Computed values

threefold-coordinated Si atom with three O neighbors and a dangling bond in the vicinity of the nitrided-SiO<sub>2</sub>/Si(001) interface, 5.9 Å into the a-SiO<sub>2</sub> from interface 1; TASK (remark: one site in one model; shallow levels aren't counted); single stable charge state over the full range of E<sub>F</sub> in the Si gap 0.00 e